DFT (LDA) run on AgAlGe (F-43m) finished: formation enthalpy = 0.10 eV/atom
RPA@r²SCAN run on Ca2SeS2 (C2/m) finished: formation enthalpy = -1.78 eV/atom
DFT (LDA) run on Mg2Li (C2/c) finished: formation enthalpy = -0.04 eV/atom
OFR2 run on Tl4AsBi3 (P-43m) finished: formation enthalpy = 0.19 eV/atom